First-principles data

Calculations on a neutral Hg vacancy in Ba2HgPSb (P-1) (30-atom cell, from the pure elements) with DFT (r2SCAN) yield a formation energy E_f of 1.38 eV. Calculations on Zn substituting for C (2-fold site) in Mg2C3 (Pnnm) (1 in 24) with vdW-DF2 (remark: doubtful: it includes the strain energy of another functional's geometry) yield a substitution energy E_sub of 4.31 eV. Calculations on a neutral H interstitial in Ti2Se3 (R-3) (30-atom cell) with DFT (r2SCAN) yield an electronic DOS in a window of about ±0.4 eV centered on the Fermi energy of 0.612 states/eV per atom. With vdW-DF2, we obtain for Sc4TaN5 (Immm) an E_form of -1.85 eV per atom. Calculations on a sheet of HfZrTiTe6 (Cm) (1 ML) with HSE06+D3(BJ) (remark: doubtful: it includes the strain energy of another functional's geometry) yield an E_form of -0.72 eV per atom. With DFT (r2SCAN), we obtain for RhSn4(001) (I4_1/acd) (17.4 Å thick film) a surface energy γ of 0.55 J/m². With r2SCAN+SOC, we obtain for a neutral S vacancy in Zr4C2SbS (P-6m2) (32-atom cell) an electronic DOS in a window of about ±0.4 eV centered on the Fermi energy of 0.397 states/eV per atom. With hybrid DFT (HSE06), we obtain for Fe6Co(0001) (R-3m) (11.3 Å thick film) a calculated electronic band gap of 0.00 eV. With PBEsol+SOC, we obtain for C replacing O (6-fold site) in Ba3SrNb2O9 (P-3m1) (substituted fraction x = 1/18) a total spin moment ms of the cell of 2.001 Bohr magnetons, a maximum site-projected spin moment of 0.706 Bohr magnetons and a largest magnitude of the atomic orbital moment μL of 0.007 Bohr magnetons. Calculations on N replacing O (site 6 of 6) in CaLaFeSnO6 (Pc) (substituted fraction x = 1/24) with DFT (r2SCAN) (remark: not the ground state) yield a total spin moment ms of the cell of 19 Bohr magnetons and a maximum site-projected spin moment of 4.052 Bohr magnetons. With DFT (PBEsol), we obtain for Ba4H4Se4I3Br (Cm) (remark: doubtful) an electron band mass of 0.70 m₀. With DFT (r2SCAN), we obtain for BaSbAsO6(11-20) (P312) (5.1 Å thick film) an ionization energy of 7.39 eV. Calculations on BaLa4(101) (I4/mmm) (3.7 Å thick film) with DFT (r2SCAN) yield a workfunction of 2.78 eV. Calculations on a neutral missing Zr atom (13-fold site) in Sc3ZrO (Cm) (supercell size: 30 atoms) with r2SCAN-L yield an electronic DOS in a window of about ±0.4 eV centered on the Fermi energy of 1.083 states/eV per atom. Calculations on CaScAu4(110) (P4/mmm) (10.1 Å thick film) with DFT (r2SCAN) yield a surface energy γ of 0.83 J/m². With LAK, we obtain for Ta2Pt2SiGe (Pmn2_1) (remark: doubtful: it includes the strain energy of another functional's geometry) an E_form of -0.56 eV per atom.